DFT results

compound, case, theory, remark, shortest bond length Al-Ru [Å], longest bond length Al-Ru [Å], shortest bond length Al-Al [Å], longest bond length Al-Al [Å], shortest bond length Al-C (to the adsorbate) [Å], longest bond length Al-C (to the adsorbate) [Å]
pristine RuAl (110) facet, "surface Al atom (bonded to 6 Ru and 3 Al, and to 2 C and Cr of the adsorbate; 0.1 Å below the adsorbate-free surface's top heavy atom) beside reacted Cr(CO)6 (split into C5CrO5 (on Al and Ru) and CO (on Al and Ru)), coverage 1.00 × 10¹⁴ cm⁻²", r2SCAN+rVV10, other products may be lower, 2.48, 2.65, 2.90, 2.91, 2.21, 2.36